At the r2SCAN + SOC level, C14H10Cu2N6O in Pc, monoclinic shows a spin splitting of the valence band of 13 meV and a magnitude of the conduction-band spin splitting of 1 meV. According to r2SCAN + SOC, MgZn2O3 in P-3m1 has a spin splitting of the valence band of 0.00 meV, a VB spin-splitting coefficient α of 0.00 eV Å, a magnitude of the conduction-band spin splitting of 0.00 meV and a conduction-band spin-splitting coefficient α of 0.00 eV Å. According to r2SCAN + SOC, CsAgCl4 in C2/c has a spin splitting of the valence band of 0.00 meV, a VB spin-splitting coefficient α of 0.00 eV Å, a magnitude of the conduction-band spin splitting of 0.00 meV and a conduction-band spin-splitting coefficient α of 0.00 eV Å. According to r2SCAN + SOC, BaAgBSe3 in C2/m, monoclinic has a spin splitting of the valence band of 0.00 meV, a VB spin-splitting coefficient α of 0.00 eV Å, a magnitude of the conduction-band spin splitting of 0.00 meV and a conduction-band spin-splitting coefficient α of 0.00 eV Å. According to r2SCAN + SOC, AgPb2BrCl4 in C2/m, monoclinic has a spin splitting of the valence band of 0.00 meV, a VB spin-splitting coefficient α of 0.00 eV Å, a magnitude of the conduction-band spin splitting of 0.00 meV and a conduction-band spin-splitting coefficient α of 0.00 eV Å. At the r2SCAN + SOC level, C9H17B9FeO2 in P-1, triclinic shows a spin splitting of the valence band of 0.00 meV, a VB spin-splitting coefficient α of 0.00 eV Å, a magnitude of the conduction-band spin splitting of 0.00 meV and a conduction-band spin-splitting coefficient α of 0.00 eV Å. According to r2SCAN + SOC, RbBaAs in Pnma has a spin splitting of the valence band of 0.00 meV, a VB spin-splitting coefficient α of 0.00 eV Å, a magnitude of the conduction-band spin splitting of 0.00 meV and a conduction-band spin-splitting coefficient α of 0.00 eV Å. According to r2SCAN + SOC, AgSCl in Cm has a spin splitting of the valence band of 13 meV, a VB spin-splitting coefficient α of 0.14 eV Å and a magnitude of the conduction-band spin splitting of 54 meV. According to r2SCAN + SOC, Ba(C2H2O4)(C2O4)·2H2O in C2/c has a spin splitting of the valence band of 0.00 meV, a VB spin-splitting coefficient α of 0.00 eV Å, a magnitude of the conduction-band spin splitting of 0.00 meV and a conduction-band spin-splitting coefficient α of 0.00 eV Å. At the r2SCAN + SOC level, K3NpO4(OH)2 in Pccn, orthorhombic shows a spin splitting of the valence band of 0.00 meV, a VB spin-splitting coefficient α of 0.00 eV Å, a magnitude of the conduction-band spin splitting of 0.00 meV and a conduction-band spin-splitting coefficient α of 0.00 eV Å. According to r2SCAN + SOC, ordered BaTe0.5S0.5 in R3m, rhombohedral has a spin splitting of the valence band of 0.00 meV, a magnitude of the conduction-band spin splitting of 0.00 meV and a conduction-band spin-splitting coefficient α of 0.06 eV Å. According to r2SCAN + SOC, Cu2MgSiSeS3 in Cm, monoclinic has a spin splitting of the valence band of 1 meV, a VB spin-splitting coefficient α of 0.06 eV Å, a magnitude of the conduction-band spin splitting of 0.00 meV and a conduction-band spin-splitting coefficient α of 0.06 eV Å.